Computed values

We ran r²SCAN on Zr migration in bulk fcc Rh (remark: this method missed its lab check) and found that its total activation energy for diffusion is 3.46 eV.
When Si diffusion along the Σ11 symmetric tilt grain boundary of fcc Cu with boundary plane (113) and tilt axis [1-10] is calculated with GGA-PBEsol (remark: the same calculation in r2SCAN missed its lab check), the activation energy Q for diffusion parallel to [1-10], incl. any defect formation is 1.40 eV, the activation energy Q for diffusion parallel to [33-2], incl. any defect formation is 1.79 eV, the activation energy in the easiest direction minus the bulk value is -0.46 eV and the Ea,gb(min) − Ea,bulk + ΔE_seg is -0.55 eV.
We ran GGA-PBEsol on H grain boundary diffusion along the Σ9 (221)[1-10] symmetric tilt boundary in fcc Ir (remark: the same calculation in r2SCAN missed its lab check) and found that its activation energy Q for diffusion parallel to [1-10], incl. any defect formation is 0.18 eV, its activation energy Q for diffusion parallel to [11-4], incl. any defect formation is 0.97 eV, its activation energy in the easiest direction minus the bulk value is -0.25 eV and its Ea,gb(min) − Ea,bulk + ΔE_seg is -1.07 eV.
We ran RPBE on diffusion of Ga along the (10-11)[1-210] symmetric tilt GB in hcp Ru (remark: the same calculation in r2SCAN missed its lab check) and found that its activation energy Q for diffusion parallel to [1-210], incl. any defect formation is 3.52 eV, its activation energy Q for diffusion parallel to [10-1-2], incl. any defect formation is 4.15 eV, its activation energy in the easiest direction minus the bulk value is -0.83 eV and its Ea,gb(min) − Ea,bulk + ΔE_seg is -1.35 eV.